Relaxed structures from a DFT study of CH3CH(CH3)NCCH2 adsorbed on Al/Cu-terminated η2-CuAl(001) (axes b < c < a)

They can include metastable forms and reference structures, such as a clean host or a free molecule. Learned potentials proposed many of the starting structures, and made any amorphous part.

A slab (Al60C5Cu55H9N), relaxed in rev-vdW-DF2 with the first 80 atoms held:
130
Lattice="11.861 0 0 -5.7262 10.3872 0 0 0 30" pbc="T T F"
Al 3.222 1.439 6
Cu 5.719 1.651 6.026
Al -0.295 3.516 6
Cu 2.202 3.728 6.026
Al 8.048 5.594 6
Cu -1.315 5.806 6.026
Al 4.531 7.671 6
Cu 7.028 7.883 6.026
Al 1.013 9.749 6
Cu 3.511 9.961 6.026
Al 8.217 1.863 6.053
Al 4.699 3.94 6.053
Al 1.182 6.018 6.053
Al -2.335 8.095 6.053
Al 6.008 10.173 6.053
Cu 1.074 1.818 7.314
Cu 9.417 3.895 7.314
Cu 5.9 5.973 7.314
Cu 2.382 8.05 7.314
Cu -1.135 10.128 7.314
Cu 10.333 1.429 7.399
Cu 6.815 3.507 7.399
Cu 3.298 5.584 7.399
Cu -0.219 7.662 7.399
Cu -3.737 9.739 7.399
Al 5.745 1.694 8.638
Al 2.228 3.772 8.638
Al -1.29 5.849 8.638
Al 7.054 7.926 8.638
Al 3.536 10.004 8.638
Al 2.954 0.985 8.86
Al -0.563 3.063 8.86
Al 7.78 5.14 8.86
Al 4.263 7.217 8.86
Al 0.745 9.295 8.86
Al 0.163 0.276 9.083
Al 8.507 2.353 9.083
Al 4.989 4.431 9.083
Al 1.472 6.508 9.083
Al -2.046 8.586 9.083
Cu 7.436 0.541 10.321
Cu 3.919 2.618 10.321
Cu 0.401 4.696 10.321
Cu -3.116 6.773 10.321
Cu 5.227 8.851 10.321
Cu 4.834 0.152 10.406
Cu 1.317 2.229 10.406
Cu -2.201 4.307 10.406
Cu 6.143 6.384 10.406
Cu 2.625 8.462 10.406
Al 9.552 0.107 11.668
Cu 0.189 0.319 11.694
Al 2.686 0.531 11.72
Al 6.035 2.185 11.668
Cu 8.532 2.397 11.694
Al -0.832 2.608 11.72
Al 2.517 4.262 11.668
Cu 5.015 4.474 11.694
Al 7.512 4.686 11.72
Al -1 6.34 11.668
Cu 1.497 6.551 11.694
Al 3.995 6.763 11.72
Al -4.518 8.417 11.668
Cu -2.02 8.629 11.694
Al 0.477 8.841 11.72
Cu 7.404 0.486 12.982
Cu 3.886 2.564 12.982
Cu 0.369 4.641 12.982
Cu -3.148 6.718 12.982
Cu 5.195 8.796 12.982
Cu 4.802 0.097 13.067
Cu 1.284 2.175 13.067
Cu -2.233 4.252 13.067
Cu 6.111 6.33 13.067
Cu 2.593 8.407 13.067
Al 0.214 0.362 14.305
Al 8.557 2.44 14.305
Al 5.04 4.517 14.305
Al 1.523 6.595 14.305
Al -1.995 8.672 14.305
Al -1.24 5.924 14.533
Al 7.091 7.99 14.531
Al 3.576 10.084 14.532
Al 5.798 1.696 14.583
Al 2.211 3.824 14.568
Al 2.95 0.985 14.66
Al 7.812 5.194 14.738
Al 4.294 7.269 14.74
Al -0.566 3.137 14.766
Al 0.809 9.327 14.769
Cu 4.143 2.992 15.951
Cu 6.726 3.389 16.008
Cu 3.235 5.445 16.019
Cu 10.269 1.296 16.079
Cu -0.308 7.542 16.085
Cu -3.821 9.588 16.059
Cu 7.678 1.016 16.242
Cu 0.694 5.145 16.228
Cu -2.868 7.205 16.185
Cu 5.489 9.281 16.183
Al 0.655 1.071 17.057
Cu 3.071 1.149 17.101
Al 8.941 3.075 17.103
Al 1.892 7.224 17.122
Al -1.603 9.365 17.116
Cu 7.834 5.26 17.241
Cu 4.341 7.332 17.24
Cu -0.398 3.242 17.28
Al -1.523 5.459 17.303
Al 6.766 7.441 17.262
Cu 0.823 9.509 17.284
Al 3.307 9.614 17.299
Al 5.262 4.916 17.429
Al 5.544 1.539 17.609
Al 2.21 3.563 17.566
C 4.59 3.677 18.926
N 3.272 3.664 19.204
C 5.529 2.726 19.449
H 6.576 3.054 19.477
H 1.496 1.449 19.925
H 3.215 1.009 20.023
H 0.765 3.867 20.243
H 5.256 2.085 20.299
C 2.427 1.623 20.485
C 2.789 3.112 20.501
C 1.601 3.958 20.957
H 1.878 5.019 21.026
H 3.617 3.254 21.218
H 2.271 1.27 21.517
H 1.242 3.621 21.941

A slab (Al60C5Cu55H9N), relaxed in rev-vdW-DF2 with the first 80 atoms held:
130
Lattice="11.861 0 0 -5.7262 10.3872 0 0 0 30" pbc="T T F"
Al 3.222 1.439 6
Cu 5.719 1.651 6.026
Al -0.295 3.516 6
Cu 2.202 3.728 6.026
Al 8.048 5.594 6
Cu -1.315 5.806 6.026
Al 4.531 7.671 6
Cu 7.028 7.883 6.026
Al 1.013 9.749 6
Cu 3.511 9.961 6.026
Al 8.217 1.863 6.053
Al 4.699 3.94 6.053
Al 1.182 6.018 6.053
Al -2.335 8.095 6.053
Al 6.008 10.173 6.053
Cu 1.074 1.818 7.314
Cu 9.417 3.895 7.314
Cu 5.9 5.973 7.314
Cu 2.382 8.05 7.314
Cu -1.135 10.128 7.314
Cu 10.333 1.429 7.399
Cu 6.815 3.507 7.399
Cu 3.298 5.584 7.399
Cu -0.219 7.662 7.399
Cu -3.737 9.739 7.399
Al 5.745 1.694 8.638
Al 2.228 3.772 8.638
Al -1.29 5.849 8.638
Al 7.054 7.926 8.638
Al 3.536 10.004 8.638
Al 2.954 0.985 8.86
Al -0.563 3.063 8.86
Al 7.78 5.14 8.86
Al 4.263 7.217 8.86
Al 0.745 9.295 8.86
Al 0.163 0.276 9.083
Al 8.507 2.353 9.083
Al 4.989 4.431 9.083
Al 1.472 6.508 9.083
Al -2.046 8.586 9.083
Cu 7.436 0.541 10.321
Cu 3.919 2.618 10.321
Cu 0.401 4.696 10.321
Cu -3.116 6.773 10.321
Cu 5.227 8.851 10.321
Cu 4.834 0.152 10.406
Cu 1.317 2.229 10.406
Cu -2.201 4.307 10.406
Cu 6.143 6.384 10.406
Cu 2.625 8.462 10.406
Al 9.552 0.107 11.668
Cu 0.189 0.319 11.694
Al 2.686 0.531 11.72
Al 6.035 2.185 11.668
Cu 8.532 2.397 11.694
Al -0.832 2.608 11.72
Al 2.517 4.262 11.668
Cu 5.015 4.474 11.694
Al 7.512 4.686 11.72
Al -1 6.34 11.668
Cu 1.497 6.551 11.694
Al 3.995 6.763 11.72
Al -4.518 8.417 11.668
Cu -2.02 8.629 11.694
Al 0.477 8.841 11.72
Cu 7.404 0.486 12.982
Cu 3.886 2.564 12.982
Cu 0.369 4.641 12.982
Cu -3.148 6.718 12.982
Cu 5.195 8.796 12.982
Cu 4.802 0.097 13.067
Cu 1.284 2.175 13.067
Cu -2.233 4.252 13.067
Cu 6.111 6.33 13.067
Cu 2.593 8.407 13.067
Al 0.214 0.362 14.305
Al 8.557 2.44 14.305
Al 5.04 4.517 14.305
Al 1.523 6.595 14.305
Al -1.995 8.672 14.305
Al 5.783 1.758 14.529
Al 2.267 3.852 14.535
Al 3.588 10.077 14.532
Al -1.236 5.859 14.57
Al 7.031 7.975 14.582
Al 2.987 1.039 14.738
Al 7.784 5.141 14.67
Al 0.776 9.348 14.739
Al -0.502 3.095 14.756
Al 4.258 7.287 14.765
Cu -2.898 7.148 15.95
Cu -0.311 7.543 16.019
Cu -3.791 9.602 16.008
Cu 10.245 1.309 16.081
Cu 6.725 3.36 16.055
Cu 3.238 5.447 16.087
Cu 7.687 0.976 16.179
Cu 4.179 3.045 16.184
Cu 0.649 5.176 16.24
Cu 5.531 9.291 16.241
Al 0.589 1.007 17.096
Al 8.954 3.156 17.078
Al 5.468 5.195 17.116
Cu 7.883 5.308 17.119
Al 1.899 7.223 17.12
Cu 3.035 1.093 17.241
Cu 0.813 9.421 17.239
Al 5.461 1.208 17.26
Cu -0.488 3.293 17.257
Al 2 3.383 17.302
Cu 4.416 7.387 17.278
Al 3.309 9.614 17.299
Al -1.745 9.066 17.435
Al -1.47 5.761 17.579
Al 7.015 7.653 17.596
C -2.5 7.887 18.938
N -1.858 6.74 19.238
C -3.813 8.224 19.418
H -4.052 9.296 19.433
H -1.589 4.019 19.802
H 7.609 7.68 20.264
H 8.586 5.731 20.473
C -2.203 6.009 20.493
C -1.372 4.737 20.609
H -0.297 4.976 20.571
H -1.58 4.235 21.565
C -1.922 6.905 21.704
H -0.847 7.138 21.745
H -2.473 7.852 21.662
H -2.198 6.384 22.632

A slab (Al60C5Cu55H9N), relaxed in rev-vdW-DF2 with the first 80 atoms held:
130
Lattice="11.861 0 0 -5.7262 10.3872 0 0 0 30" pbc="T T F"
Al 3.222 1.439 6
Cu 5.719 1.651 6.026
Al -0.295 3.516 6
Cu 2.202 3.728 6.026
Al 8.048 5.594 6
Cu -1.315 5.806 6.026
Al 4.531 7.671 6
Cu 7.028 7.883 6.026
Al 1.013 9.749 6
Cu 3.511 9.961 6.026
Al 8.217 1.863 6.053
Al 4.699 3.94 6.053
Al 1.182 6.018 6.053
Al -2.335 8.095 6.053
Al 6.008 10.173 6.053
Cu 1.074 1.818 7.314
Cu 9.417 3.895 7.314
Cu 5.9 5.973 7.314
Cu 2.382 8.05 7.314
Cu -1.135 10.128 7.314
Cu 10.333 1.429 7.399
Cu 6.815 3.507 7.399
Cu 3.298 5.584 7.399
Cu -0.219 7.662 7.399
Cu -3.737 9.739 7.399
Al 5.745 1.694 8.638
Al 2.228 3.772 8.638
Al -1.29 5.849 8.638
Al 7.054 7.926 8.638
Al 3.536 10.004 8.638
Al 2.954 0.985 8.86
Al -0.563 3.063 8.86
Al 7.78 5.14 8.86
Al 4.263 7.217 8.86
Al 0.745 9.295 8.86
Al 0.163 0.276 9.083
Al 8.507 2.353 9.083
Al 4.989 4.431 9.083
Al 1.472 6.508 9.083
Al -2.046 8.586 9.083
Cu 7.436 0.541 10.321
Cu 3.919 2.618 10.321
Cu 0.401 4.696 10.321
Cu -3.116 6.773 10.321
Cu 5.227 8.851 10.321
Cu 4.834 0.152 10.406
Cu 1.317 2.229 10.406
Cu -2.201 4.307 10.406
Cu 6.143 6.384 10.406
Cu 2.625 8.462 10.406
Al 9.552 0.107 11.668
Cu 0.189 0.319 11.694
Al 2.686 0.531 11.72
Al 6.035 2.185 11.668
Cu 8.532 2.397 11.694
Al -0.832 2.608 11.72
Al 2.517 4.262 11.668
Cu 5.015 4.474 11.694
Al 7.512 4.686 11.72
Al -1 6.34 11.668
Cu 1.497 6.551 11.694
Al 3.995 6.763 11.72
Al -4.518 8.417 11.668
Cu -2.02 8.629 11.694
Al 0.477 8.841 11.72
Cu 7.404 0.486 12.982
Cu 3.886 2.564 12.982
Cu 0.369 4.641 12.982
Cu -3.148 6.718 12.982
Cu 5.195 8.796 12.982
Cu 4.802 0.097 13.067
Cu 1.284 2.175 13.067
Cu -2.233 4.252 13.067
Cu 6.111 6.33 13.067
Cu 2.593 8.407 13.067
Al 0.214 0.362 14.305
Al 8.557 2.44 14.305
Al 5.04 4.517 14.305
Al 1.523 6.595 14.305
Al -1.995 8.672 14.305
Al 2.275 3.843 14.525
Al -1.252 5.915 14.542
Al 7.095 8.003 14.53
Al 5.748 1.748 14.569
Al 3.582 10.028 14.574
Al 7.806 5.189 14.745
Al 4.323 7.246 14.742
Al 2.957 1.056 14.755
Al -0.537 3.11 14.764
Al 0.767 9.335 14.766
Cu 7.674 0.944 16.023
Cu 10.238 1.279 16.107
Cu 6.733 3.362 16.073
Cu 3.221 5.45 16.059
Cu -0.3 7.53 16.069
Cu -3.81 9.61 16.066
Cu 4.205 3.067 16.219
Cu 0.672 5.141 16.18
Cu -2.853 7.232 16.183
Cu 5.486 9.317 16.212
Al 0.608 1.005 17.123
Al 8.945 3.097 17.056
Al 5.42 5.178 17.1
Al 1.932 7.281 17.069
Al -1.592 9.35 17.111
Cu 7.875 5.317 17.24
Cu 4.35 7.409 17.236
Cu 3.081 1.151 17.263
Cu -0.457 3.228 17.267
Al 2.02 3.389 17.308
Al -1.506 5.48 17.315
Al 6.823 7.565 17.313
Cu 0.849 9.459 17.276
Al 5.561 1.401 17.543
Al 3.383 9.743 17.562
C 7.16 0.016 18.94
N 6.521 1.161 19.187
C 2.671 9.989 19.548
H 7.677 3.745 19.593
H 2.747 8.914 19.759
H 8.84 2.432 19.929
H 5.196 3.401 19.977
H 8.868 0.219 20.325
C 7.924 2.928 20.289
C 6.754 1.951 20.414
C 5.463 2.684 20.771
H 4.626 1.981 20.888
H 6.987 1.225 21.214
H 8.152 3.38 21.267
H 5.585 3.248 21.706

A slab (Al60C5Cu55H9N), relaxed in rev-vdW-DF2 with the first 80 atoms held:
130
Lattice="11.861 0 0 -5.7262 10.3872 0 0 0 30" pbc="T T F"
Al 3.222 1.439 6
Cu 5.719 1.651 6.026
Al -0.295 3.516 6
Cu 2.202 3.728 6.026
Al 8.048 5.594 6
Cu -1.315 5.806 6.026
Al 4.531 7.671 6
Cu 7.028 7.883 6.026
Al 1.013 9.749 6
Cu 3.511 9.961 6.026
Al 8.217 1.863 6.053
Al 4.699 3.94 6.053
Al 1.182 6.018 6.053
Al -2.335 8.095 6.053
Al 6.008 10.173 6.053
Cu 1.074 1.818 7.314
Cu 9.417 3.895 7.314
Cu 5.9 5.973 7.314
Cu 2.382 8.05 7.314
Cu -1.135 10.128 7.314
Cu 10.333 1.429 7.399
Cu 6.815 3.507 7.399
Cu 3.298 5.584 7.399
Cu -0.219 7.662 7.399
Cu -3.737 9.739 7.399
Al 5.745 1.694 8.638
Al 2.228 3.772 8.638
Al -1.29 5.849 8.638
Al 7.054 7.926 8.638
Al 3.536 10.004 8.638
Al 2.954 0.985 8.86
Al -0.563 3.063 8.86
Al 7.78 5.14 8.86
Al 4.263 7.217 8.86
Al 0.745 9.295 8.86
Al 0.163 0.276 9.083
Al 8.507 2.353 9.083
Al 4.989 4.431 9.083
Al 1.472 6.508 9.083
Al -2.046 8.586 9.083
Cu 7.436 0.541 10.321
Cu 3.919 2.618 10.321
Cu 0.401 4.696 10.321
Cu -3.116 6.773 10.321
Cu 5.227 8.851 10.321
Cu 4.834 0.152 10.406
Cu 1.317 2.229 10.406
Cu -2.201 4.307 10.406
Cu 6.143 6.384 10.406
Cu 2.625 8.462 10.406
Al 9.552 0.107 11.668
Cu 0.189 0.319 11.694
Al 2.686 0.531 11.72
Al 6.035 2.185 11.668
Cu 8.532 2.397 11.694
Al -0.832 2.608 11.72
Al 2.517 4.262 11.668
Cu 5.015 4.474 11.694
Al 7.512 4.686 11.72
Al -1 6.34 11.668
Cu 1.497 6.551 11.694
Al 3.995 6.763 11.72
Al -4.518 8.417 11.668
Cu -2.02 8.629 11.694
Al 0.477 8.841 11.72
Cu 7.404 0.486 12.982
Cu 3.886 2.564 12.982
Cu 0.369 4.641 12.982
Cu -3.148 6.718 12.982
Cu 5.195 8.796 12.982
Cu 4.802 0.097 13.067
Cu 1.284 2.175 13.067
Cu -2.233 4.252 13.067
Cu 6.111 6.33 13.067
Cu 2.593 8.407 13.067
Al 0.214 0.362 14.305
Al 8.557 2.44 14.305
Al 5.04 4.517 14.305
Al 1.523 6.595 14.305
Al -1.995 8.672 14.305
Al 5.795 1.768 14.531
Al 2.265 3.835 14.53
Al -1.247 5.927 14.533
Al 7.108 7.939 14.563
Al 3.511 10.055 14.58
Al 2.985 1.039 14.741
Al -0.532 3.115 14.74
Al 4.264 7.213 14.66
Al 7.844 5.175 14.768
Al 0.742 9.366 14.768
Cu 5.441 9.225 15.943
Cu 10.276 1.291 16.011
Cu -3.829 9.619 16.014
Cu 6.729 3.386 16.079
Cu 3.207 5.434 16.06
Cu -0.281 7.524 16.084
Cu 7.734 0.982 16.239
Cu 4.168 3.052 16.184
Cu 0.659 5.119 16.186
Cu -2.862 7.241 16.223
Al 8.929 3.08 17.102
Al 5.442 5.229 17.079
Al 1.94 7.271 17.114
Cu 4.352 7.39 17.101
Al -1.622 9.297 17.12
Cu 3.015 1.105 17.243
Cu -0.484 3.163 17.244
Al 5.513 1.303 17.299
Al 1.94 3.28 17.261
Cu 7.855 5.37 17.283
Al -1.519 5.453 17.305
Cu 0.894 9.465 17.283
Al 0.456 0.737 17.445
Al 6.883 7.805 17.537
Al 3.493 9.75 17.603
C 5.823 9.926 18.941
N 6.438 8.754 19.173
H 10.068 1.009 19.444
C 4.536 10.315 19.442
H 4.446 6.917 19.655
H 6.955 7.092 20.264
H 4.079 9.798 20.292
C 6.243 7.927 20.403
C 4.861 7.291 20.606
H 4.133 7.986 21.044
H 4.955 6.433 21.29
H -4.141 9.087 21.5
C 6.694 8.716 21.633
H 6.036 9.579 21.812
H 6.667 8.073 22.525

A slab (Al60C5Cu55H9N), relaxed in rev-vdW-DF2 with the first 80 atoms held:
130
Lattice="11.861 0 0 -5.7262 10.3872 0 0 0 30" pbc="T T F"
Al 3.222 1.439 6
Cu 5.719 1.651 6.026
Al -0.295 3.516 6
Cu 2.202 3.728 6.026
Al 8.048 5.594 6
Cu -1.315 5.806 6.026
Al 4.531 7.671 6
Cu 7.028 7.883 6.026
Al 1.013 9.749 6
Cu 3.511 9.961 6.026
Al 8.217 1.863 6.053
Al 4.699 3.94 6.053
Al 1.182 6.018 6.053
Al -2.335 8.095 6.053
Al 6.008 10.173 6.053
Cu 1.074 1.818 7.314
Cu 9.417 3.895 7.314
Cu 5.9 5.973 7.314
Cu 2.382 8.05 7.314
Cu -1.135 10.128 7.314
Cu 10.333 1.429 7.399
Cu 6.815 3.507 7.399
Cu 3.298 5.584 7.399
Cu -0.219 7.662 7.399
Cu -3.737 9.739 7.399
Al 5.745 1.694 8.638
Al 2.228 3.772 8.638
Al -1.29 5.849 8.638
Al 7.054 7.926 8.638
Al 3.536 10.004 8.638
Al 2.954 0.985 8.86
Al -0.563 3.063 8.86
Al 7.78 5.14 8.86
Al 4.263 7.217 8.86
Al 0.745 9.295 8.86
Al 0.163 0.276 9.083
Al 8.507 2.353 9.083
Al 4.989 4.431 9.083
Al 1.472 6.508 9.083
Al -2.046 8.586 9.083
Cu 7.436 0.541 10.321
Cu 3.919 2.618 10.321
Cu 0.401 4.696 10.321
Cu -3.116 6.773 10.321
Cu 5.227 8.851 10.321
Cu 4.834 0.152 10.406
Cu 1.317 2.229 10.406
Cu -2.201 4.307 10.406
Cu 6.143 6.384 10.406
Cu 2.625 8.462 10.406
Al 9.552 0.107 11.668
Cu 0.189 0.319 11.694
Al 2.686 0.531 11.72
Al 6.035 2.185 11.668
Cu 8.532 2.397 11.694
Al -0.832 2.608 11.72
Al 2.517 4.262 11.668
Cu 5.015 4.474 11.694
Al 7.512 4.686 11.72
Al -1 6.34 11.668
Cu 1.497 6.551 11.694
Al 3.995 6.763 11.72
Al -4.518 8.417 11.668
Cu -2.02 8.629 11.694
Al 0.477 8.841 11.72
Cu 7.404 0.486 12.982
Cu 3.886 2.564 12.982
Cu 0.369 4.641 12.982
Cu -3.148 6.718 12.982
Cu 5.195 8.796 12.982
Cu 4.802 0.097 13.067
Cu 1.284 2.175 13.067
Cu -2.233 4.252 13.067
Cu 6.111 6.33 13.067
Cu 2.593 8.407 13.067
Al 0.214 0.362 14.305
Al 8.557 2.44 14.305
Al 5.04 4.517 14.305
Al 1.523 6.595 14.305
Al -1.995 8.672 14.305
Al 5.785 1.766 14.534
Al 7.099 7.998 14.526
Al 3.577 10.074 14.538
Al 2.273 3.8 14.568
Al -1.288 5.902 14.568
Al 3.01 1.014 14.738
Al -0.542 3.105 14.775
Al 7.782 5.209 14.753
Al 4.287 7.269 14.762
Al 0.779 9.34 14.752
Cu 0.633 5.095 16.018
Cu 10.25 1.298 16.073
Cu 6.741 3.376 16.065
Cu 3.202 5.442 16.091
Cu -0.301 7.513 16.072
Cu -3.822 9.607 16.06
Cu 7.697 0.996 16.184
Cu 4.18 3.086 16.205
Cu -2.832 7.221 16.213
Cu 5.496 9.296 16.183
Al 0.62 1.052 17.078
Al 8.953 3.113 17.116
Al 5.429 5.16 17.118
Al 1.896 7.235 17.094
Al -1.611 9.351 17.064
Cu 3.04 1.183 17.231
Al 5.517 1.336 17.321
Cu -0.47 3.227 17.297
Cu 7.901 5.307 17.261
Cu 4.363 7.38 17.266
Al 6.844 7.543 17.308
Cu 0.843 9.464 17.252
Al 3.316 9.629 17.31
Al 2.078 3.522 17.536
Al -1.486 5.549 17.543
C 0.12 4.202 18.944
N -0.533 5.338 19.195
H -0.788 8.073 19.407
C 1.403 3.839 19.499
H 1.499 2.779 19.772
H 1.888 4.501 20.229
H -2.131 7.232 20.241
H 0.848 6.472 20.332
C -1.056 7.473 20.291
C -0.226 6.199 20.362
H -0.882 8.095 21.181
H 0.045 4.505 21.728
H -1.595 5.198 21.708
C -0.522 5.442 21.66
H -0.268 6.066 22.53
